| Crystal | Symmetry | Case | experimental value | Functional | Result |
|---|---|---|---|---|---|
| monoclinic Zn4HgCdSe2Te4 | P2 | - | - | WC | density of states within about 0.4 eV of the Fermi level 0.064 states/eV per atom |
| hexagonal Zn2AuAgZr2 | P-6m2 | at p = 5 GPa | - | rVV10 | density of states within about 0.2 eV of the Fermi level 0.536 states/eV per atom |
| TiVP | P-62m | - | - | r2SCAN | formation energy -1.08 eV per atom |
| monoclinic Ga2In2PSbN2 | Pm | - | - | PBEsol | volume 19.0 Å³ per atom |
| BaSr2Y4O9 | R3 | - | - | SevenNet-l3i5 (machine-learned potential) | shear modulus (Hill average) 47.39 GPa; Young's modulus (Hill average) 123.8 GPa; elastic constant C11 185.3 GPa; elastic constant C12 86.37 GPa; elastic constant C13 52.59 GPa; elastic constant C33 201.8 GPa |
| ZrAg5 | P-62m | - | - | PET-OMAD-S (machine-learned potential) | bulk modulus 120 GPa |
| Cd2SnSiAs4 | I-42m | +3.6% uniaxial strain along [100] | - | r2SCAN | volume 26.3 Å³ per atom |
| cubic TaNiF6 | Fm-3m | - | - | vdW-DF-cx | density of states within about 0.2 eV of the Fermi level 1.542 states/eV per atom; spin polarisation near the Fermi level 4.32 %; largest spin moment on one atom 1.131 μB |
| chalcopyrite silver aluminum telluride | - | uniaxially strained by +1.6% along [110], zero transverse strain | unstrained AgAlTe2 (I-42d): band gap 2.27 eV | r2SCAN | calculated band gap 1.63 eV |
| orthorhombic Sc4AsSe3 | Cmmm | +1% equibiaxial strain in (001) | - | PET-OMat-S (machine-learned potential) | lowest optical phonon at the zone centre (negative if imaginary) 73.97 cm⁻¹ |
| monoclinic ScSBr | C2/m | - | - | rVV10 | formation energy -1.94 eV per atom |
| beta-Si3N4 | P63/m | -2.25% uniaxial strain along [11-20] | unstrained Si3N4 (β, P63/m): static permittivity 7.9 (ceramic, 298 K) | PBEsol | static dielectric constant 8.3 |
| tetragonal PdCu2Cr | P4/mmm | keeping the CrPt2Pd lattice | - | HSE12 | calculated band gap 0.00 eV |
| VRhGa | I4mm | - | - | PBEsol | resistivity times mean free path, ρλ (mean over directions) 11.32 10⁻¹⁶ Ω m²; resistivity times mean free path, ρλ (in the basal plane) 14.77 10⁻¹⁶ Ω m²; resistivity times mean free path, ρλ (along c) 7.721 10⁻¹⁶ Ω m²; Poisson's ratio (Hill average) 0.331; longitudinal speed of sound in a polycrystal 5.769 km/s; transverse speed of sound in a polycrystal 2.899 km/s |
| orthorhombic MoTa | Cmme | - | - | PET-OMat-S (machine-learned potential) | volume 16.9 Å³ per atom |
| SiC2N4 | Pn-3m | - | - | LDA | calculated band gap 4.20 eV |
| InGeSb | P63mc | - | - | HSE06 | elastic constant C33 47.62 GPa; elastic constant C44 26.75 GPa; Poisson's ratio (Hill average) 0.239; longitudinal speed of sound in a polycrystal 3.082 km/s; transverse speed of sound in a polycrystal 1.804 km/s; elastic Debye temperature 199.0 K |
| NiRhAl2 | I-4m2 | - | - | MACE-MPA-0 (machine-learned potential) | lowest optical phonon at the zone centre (negative if imaginary) 133.6 cm⁻¹ |
| AgZnVSO3 | P1 | - | - | r2SCAN | formation energy -1.55 eV per atom |
| tetragonal Al4NiAg3 | P4/mmm | - | - | MACE-MPA-0 (machine-learned potential) | bulk modulus 89 GPa |
| rhombohedral GeNH6F | R3m | - | - | rVV10 | volume 10.5 Å³ per atom |
| TaNb2Mn | Immm | - | - | HSE06 | formation energy 0.29 eV per atom |
| tetragonal Co2TiGe | I4/mmm | - | - | SOGGA11 | density of states within about 0.4 eV of the Fermi level 0.604 states/eV per atom; spin polarisation near the Fermi level -5.71 %; largest spin moment on one atom 1.014 μB |
| trigonal Ga4P2AsSb | P3m1 | - | - | HSE12 | calculated band gap 0.52 eV |